r²SCAN on HSE06 geometries predicts that a vacant zinc site (Va_Zn) in wurtzite zinc oxide (charge +1, spin 3/2, about C3v symmetry, nucleus: Zn with 4 O at 1.94 to 2.01 Å, 2.01 Å from the atom with the most spin, mean of 3 alike) (remark: the isotropic part lacks core polarization) has a ⁶⁷Zn isotropic hyperfine interaction A_iso of -7.29 MHz and a b(⁶⁷Zn) (hyperfine convention A∥ = a + 2b) of 0.92 MHz.
r²SCAN on HSE06 geometries predicts that a vacancy of Zn next to interstitial H in InGaZnO4 in P2/m (Ga and Zn ordered in rows, charge 0, spin 1/2, about C1 symmetry, nucleus: Zn with 4 O at 1.97 to 2.00 Å, 2.0 Å from the atom with the most spin) (remark: this charge is never the stable one; the isotropic part lacks core polarization) has a ⁶⁷Zn isotropic hyperfine interaction A_iso of -17.9 MHz and a b(⁶⁷Zn) (hyperfine convention A∥ = a + 2b) of -1.66 MHz.